DFT results

Crystal & Space group & Case & Functional & Remark & Surface energy γ [J/m^2] & experimental value \\
\hline
SrAl2As2 & P63/mmc & (11-20) surface, 8.0 Å film & LDA & doubtful: it includes the strain energy of another functional's geometry & 0.87 & - \\
NbRh2Zn & I4/mmm & (100) surface plane, 8.1 Å thick film & r²SCAN & - & 2.44 & - \\
HoAgTe2 & P-421m & (001) surface plane, 9.3 Å thick film & GGA-PBEsol & - & 0.43 & - \\
Sr2ScO3F & P4/nmm & (100) surface, 4.0 Å film & SevenNet-0 (machine-learned potential) & - & 0.68 & - \\
SC16 GaAs & Pa-3 & (001) surface plane, 3.5 Å thick film & WC & doubtful: it includes the strain energy of another functional's geometry & 0.39 & GaAs (F-43m): surface energy = 0.76 J/m² (single crystal, (110) face, double cantilever beam) \\
Sc3Pd2 & P4/mbm & (100) surface plane, 7.3 Å thick film & PET-MAD-S 1.6 (machine-learned potential) & - & 1.55 & - \\
Nb3Ge2 & P4/mbm & (100) surface plane, 3.4 Å thick film & HSE & doubtful: it includes the strain energy of another functional's geometry & 2.52 & - \\
VSn & I4/mmm & (001) surface plane, 7.4 Å thick film & HSE & doubtful: it includes the strain energy of another functional's geometry & 0.71 & - \\
BaSr4Zn & P4/mmm & (110) surface plane, 8.5 Å thick film & LDA & - & 0.68 & - \\
TiVRuSn & F-43m & (110) surface plane, 8.9 Å thick film & r²SCAN+D3(BJ) & - & 2.38 & - \\
Fr2TlAlF6 & Fm-3m & (110) surface plane, 9.6 Å thick film & HSE & - & 0.26 & - \\
Sc2FeCo3 & P63/mmc & (10-10) surface plane, 12.6 Å thick film & HSE & doubtful: it includes the strain energy of another functional's geometry & 1.62 & - \\
CuAu5Sn4 & I4 & (110) surface plane, 5.9 Å thick film & HSE & doubtful: it includes the strain energy of another functional's geometry & 0.44 & - \\
InScO3 & R3m & (11-20) surface plane, 6.8 Å thick film & GGA-PBEsol & - & 1.00 & - \\
SrNiH6 & R-3m & (11-20) surface, 11.6 Å film & r²SCAN & - & 0.65 & - \\
BaPt2Al2 & P4/nmm & (100) surface plane, 8.9 Å thick film & HSE & doubtful: it includes the strain energy of another functional's geometry & 0.82 & - \\
NbAu2 & P6/mmm & (10-10) surface, 4.0 Å film & LDA & doubtful: it includes the strain energy of another functional's geometry & 2.18 & - \\
Mg2AgGaSe4 & I-42m & (100) surface plane, 11.9 Å thick film & HSE & - & 0.68 & - \\
Y2Sc4Sn3O2 & I4/mmm & (101) surface plane, 4.3 Å thick film & MACE-MPA-0 (machine-learned potential) & - & 1.01 & - \\
LaHf2Ir2 & I4/mmm & (100) surface plane, 6.7 Å thick film & HSE & doubtful: it includes the strain energy of another functional's geometry & 1.70 & - \\
U2CrN3 & Immm & (010) surface plane, 7.4 Å thick film & TM & doubtful: it includes the strain energy of another functional's geometry & 2.33 & - \\
TaIrCo & P63/mmc & (10-10) surface plane, 3.7 Å thick film & HSE & doubtful: it includes the strain energy of another functional's geometry & 2.66 & - \\
Sr4BiTe2Br & I4/mmm & (100) surface plane, 16.4 Å thick film & r²SCAN & - & 0.34 & - \\
Fr2Pd3Te4 & Fmmm & (110) surface plane, 6.0 Å thick film & r²SCAN+SOC & doubtful: it includes the strain energy of another functional's geometry & 0.50 & - \\
ScPd6Ga2 & C2/m & (010) surface plane, 9.0 Å thick film & r²SCAN+SOC & doubtful: it includes the strain energy of another functional's geometry & 1.20 & - \\
Au2SnSb & R-3m & (11-20) surface plane, 6.1 Å thick film & r²SCAN+SOC & doubtful: it includes the strain energy of another functional's geometry & 0.62 & - \\
Sc2Ir6B & Fm-3m & (111) surface plane, 18.4 Å thick film & LDA & doubtful: it includes the strain energy of another functional's geometry & 2.82 & - \\
Cs2LiSb & Cmcm & (010) surface plane, 8.7 Å thick film & SG4 & doubtful: it includes the strain energy of another functional's geometry & 0.26 & - \\
Mg2Sc2Co & I4/mmm & (110) surface plane, 8.8 Å thick film & LDA & doubtful: it includes the strain energy of another functional's geometry & 1.21 & - \\
ZrSb & Cmcm & (010) surface, 15.6 Å film & PET-OMat-S (machine-learned potential) & - & 0.78 & - \\
Mn2Co2SiGe & P-6m2 & (11-20) surface plane, 7.9 Å thick film & SevenNet-0 (machine-learned potential) & - & 1.65 & - \\
AuCu2 & I4/mmm & (110) surface plane, 4.3 Å thick film & GGA-PBEsol & - & 1.34 & - \\